Calculated properties

Ga-site Al in Sc5Pt4Ga in P4/mmm (1 in 4) was studied in DFT-r2SCAN, where its lattice constant a equals 3.292 Å, its lattice parameter c equals 16.60 Å, its ⟨d⟩ from the doped site to its 14 NNs equals 3.050 Å and its ΔV/V (per-atom volumes) equals 0.311 %.
CaPb3Cu4As4F4 in I4mm was studied in DFT-HSE06, where its ΔH_f equals -1.08 eV atom⁻¹.
S-site Sb (next to 3 Nb) in a sheet of NiNb2S4Se2 (1 in 12) was studied in DFT-PBEsol, where its density of states N(E) averaged over approximately E_F ± 0.4 eV equals 0.288 states/eV per atom.
Within DFT-PBEsol, the (1 0 0) surface of LuMn2Ge2 in I4/mmm (3.8 Å film) is found to have a ⟨d_NN⟩ of 2.479 Å, a separation of the film's two opposite outermost atomic planes of 2.724 Å and a shortest interatomic distance d_min of 2.378 Å.